1. SrHfNiAs2 (#119): GGA-PBEsol formation energy -0.9 eV/atom
2. WRuCu2 (#139): MACE-MPA-0 (machine-learned potential) formation energy 0.2 eV/atom
3. Zr2HgI2Br2 (#12): r²SCAN formation energy -1.2 eV/atom
4. CsK2I3 (#164): GGA-PBEsol formation energy -1.7 eV/atom